First-principles data

FeGeOSe in Pca21 by r2SCAN → volume per atom 19.1 Å³/atom
Ca₃GeSi₂O₉ in #2 by r2SCAN → bandgap (r2SCAN, SOC not included) 5.12 eV
C₁₂H₁₁N₃OS in #2 by r2SCAN+rVV10 shifted to the HSE06 gap → RI (long-wavelength limit) 1.91, ε_inf 3.63, n(589 nm) 2.00, birefringence Δn at long wavelengths 0.540, optical birefringence at 589 nm 0.699, Vd 10
ZrGe₂O₆ in #15 by r2SCAN → Ge quadrupolar coupling constant CQ (absolute value) 22.2 MHz, highest-frequency Ge NQR line 3.66 MHz
Fr₂NaHgF₆ in #225 by r2SCAN → electronic density of states at the Fermi level N(EF) 0.66 per eV per atom
VOF₂ in #1 by r2SCAN+U → mh at 15° to the (001) plane normal 9.7 m0, hole effective mass at 14° from the b axis 37 m0, m* of holes at 8° from the normal to (100) 41 m0
Cs₃MgH₅ in #140 by HSE06 → theoretical minimum direct energy gap 3.54 eV, theoretical band gap with SOC 3.54 eV
Rb₂SiTe₃ in #12 by r2SCAN+rVV10 → principal component of the electric field gradient at the silicon site -2.54 ×10²¹ V/m², quadrupole asymmetry parameter for silicon 0.68
C₅H₁₆N₂O₁₁S₂U in #2 by HSE06 → theoretical VBM–CBM gap 4.14 eV
ErAgSn in P-62m by r2SCAN → volume per atom 23.0 Å³/atom
CsPd₂F₆ in #227 by r2SCAN → m(Pd) 1.06 μB, m(F) 0.10 μB
FeRh₄Zn₂Sn in #123 by r2SCAN → net magnetic moment μ 0.57 μB/atom
NpS₃ in #11 by r2SCAN+rVV10 → net magnetic moment μ 0.75 μB/atom
LaNi2RuB in P4/mmm by r2SCAN → electronic density of states at the Fermi level N(EF) 0.26 per eV per atom
CoC₂O₄·4H₂O in #2 by HSE06 → theoretical VBM–CBM gap 4.32 eV
La₂Ni₃ in #64 by r2SCAN → electronic density of states at the Fermi level N(EF) 0.84 per eV per atom